Computed values

monoclinic Sc5AlN6 (C2/m), (001) plane strained biaxially by +0.8% / PET-OMAD-S (machine-learned potential) / volume 11 Å³/atom
tetragonal In2GaAlP4 (I-4), (100) plane strained biaxially by +1% / DFT (PBEsol) / volume 23 Å³/atom
orthorhombic MnCoB2 (Pmn21), under uniaxial strain of -2.4% in the [001] direction / DFT (PBE) / volume 8 Å³/atom
rhombohedral TiBiFe2O6 (R3), under uniaxial strain of -0.75% in the [11-20] direction / PET-OMat-S (machine-learned potential) / volume 12 Å³/atom